First-principles data

- FeMn<sub>2</sub>CoAl<sub>2</sub> in No. 139: BLYP (remark: doubtful: it includes the strain energy of another functional's geometry) ΔH<sub>f</sub> -0.18 eV per atom
- MgZnSn<sub>2</sub>As<sub>4</sub> in No. 7, in the MgZnGe<sub>2</sub>As<sub>4</sub> lattice: M06-SX calculated E<sub>g</sub> (direct) 1.623 eV
- VMo2 in I4/mmm: PET-OMat-S (machine-learned potential) ΔH<sub>f</sub> -0.12 eV per atom
- Si<sub>5</sub>C<sub>3</sub> in No. 160, [0001] axis strained uniaxially by +2%: WC N(E) within ~0.2 eV of E<sub>F</sub> 0.176 states/eV per atom
- CsRbNa<sub>2</sub>Se<sub>2</sub> in No. 99: r2SCAN hole eff. mass (directional harmonic avg.) 1.190 m0
- LaTi2AlC in P4/mmm: LDA (remark: doubtful: it includes the strain energy of another functional's geometry) ΔH<sub>f</sub> -0.10 eV per atom
- NbAl in No. 11: HSE06 N(E) within ~0.2 eV of E<sub>F</sub> 0.382 states/eV per atom, mean magnitude of the group velocity on the Fermi surface 5.513 10⁵ m/s
- RbAuSeS<sub>2</sub> in No. 15: MACE-MPA-0 (machine-learned potential) (remark: doubtful: it relaxed to a cell whose proportions differ from the given one's by over 8%; without LO-TO splitting) highest-frequency Γ mode without LO–TO splitting 355 cm^-1